Simulation summary

Ge (Fd-3m) with Cd on 3.12% of the Ge sites (1.4×10²¹ cm⁻³), periodic array of neutral dopants, at the undoped r2SCAN lattice, conduction band edge taken at L / r2SCAN meta-GGA (remark: not checked against measurements) / spin-orbit-induced change in the band-filling energy E<sub>v</sub> − E<sub>F</sub> of the undoped host at equivalent rigid-band hole doping: 0.094 eV
Mg-substituted AlP (F-43m, 1.56% Mg occupancy on the Al site, 3.8×10²⁰ cm⁻³), periodic array of neutral dopants, at the undoped r2SCAN lattice / r2SCAN meta-GGA (remark: not checked against measurements) / spin-orbit-induced change in the band-filling energy E<sub>v</sub> − E<sub>F</sub> of the undoped host at equivalent rigid-band hole doping: 0.019 eV
AlAs (F-43m) with 6.25% of the Al atoms replaced by Mg (1.4×10²¹ cm⁻³), periodic array of neutral dopants, at the undoped r2SCAN lattice / r2SCAN meta-GGA (remark: not checked against measurements) / spin-orbit-induced change in the band-filling energy E<sub>v</sub> − E<sub>F</sub> of the undoped host at equivalent rigid-band hole doping: 0.087 eV
hexagonal ZnO (P63mc) in which B substitutes for 1.39% of the Zn (dopant concentration 5.9×10²⁰ cm⁻³), periodic array of neutral dopants, at the undoped r2SCAN lattice / r2SCAN meta-GGA (remark: not checked against measurements) / spin-orbit correction to the Fermi energy measured from the conduction band minimum of the undoped host with rigid bands at the same electron density: 0.000 eV
BP (F-43m) with 3.12% of the P atoms replaced by Ge (1.3×10²¹ cm⁻³), periodic array of neutral dopants, at the undoped r2SCAN lattice / r2SCAN meta-GGA (remark: not checked against measurements) / spin-orbit-induced change in the band-filling energy E<sub>v</sub> − E<sub>F</sub> of the undoped host at equivalent rigid-band hole doping: 0.014 eV
CdTe (F-43m) with As on 1.56% of the Te sites (2.3×10²⁰ cm⁻³), periodic array of neutral dopants, at the undoped r2SCAN+rVV10 lattice / r2SCAN meta-GGA (remark: not checked against measurements) / spin-orbit-induced change in the band-filling energy E<sub>v</sub> − E<sub>F</sub> of the undoped host at equivalent rigid-band hole doping: 0.075 eV
Si:Be (Fd-3m, [Be] = 3.9×10²⁰ cm⁻³, 0.781% of Si sites), periodic array of neutral dopants, at the undoped r2SCAN lattice / r2SCAN meta-GGA (remark: not checked against measurements) / spin-orbit-induced change in the band-filling energy E<sub>v</sub> − E<sub>F</sub> of the undoped host at equivalent rigid-band hole doping: 0.015 eV
P-substituted ZnTe (F-43m, 3.12% P occupancy on the Te site, 5.6×10²⁰ cm⁻³), periodic array of neutral dopants, at the undoped r2SCAN+rVV10 lattice / r2SCAN meta-GGA (remark: not checked against measurements) / spin-orbit-induced change in the band-filling energy E<sub>v</sub> − E<sub>F</sub> of the undoped host at equivalent rigid-band hole doping: 0.132 eV
1.4×10²¹ cm⁻³ Si-doped GaAlAs<sub>2</sub> (P-4m2 host, Ga-site dopant fraction 12.5%), ordered alloy, periodic array of neutral dopants, at the undoped r2SCAN lattice / r2SCAN meta-GGA (remark: not checked against measurements) / spin-orbit correction to the Fermi energy measured from the conduction band minimum of the undoped host with rigid bands at the same electron density: -0.001 eV
Si<sub>3</sub>Ge in the P-4m2 structure with 2.08% substitution of Si by Zn (7.5×10²⁰ cm⁻³), ordered alloy, periodic array of neutral dopants, site beside 2 Si and 2 Ge, at the undoped r2SCAN lattice, site symmetry mm2 / r2SCAN meta-GGA (remark: not checked against measurements; another form is close in energy, and other methods may prefer it) / spin-orbit-induced change in the band-filling energy E<sub>v</sub> − E<sub>F</sub> of the undoped host at equivalent rigid-band hole doping: 0.037 eV
GaSb (F-43m) with 6.25% of the Sb atoms replaced by Se (1.1×10²¹ cm⁻³), periodic array of neutral dopants, at the undoped r2SCAN+rVV10 lattice / r2SCAN meta-GGA (remark: not checked against measurements) / spin-orbit correction to the Fermi energy measured from the conduction band minimum of the undoped host with rigid bands at the same electron density: -0.006 eV
Si<sub>3</sub>Ge in the P-4m2 structure with 1.04% substitution of Si by B (3.8×10²⁰ cm⁻³), ordered alloy, periodic array of neutral dopants, site beside 4 Si, at the undoped r2SCAN lattice, site symmetry -42m / r2SCAN meta-GGA (remark: not checked against measurements; another form is close in energy, and other methods may prefer it) / spin-orbit-induced change in the band-filling energy E<sub>v</sub> − E<sub>F</sub> of the undoped host at equivalent rigid-band hole doping: 0.036 eV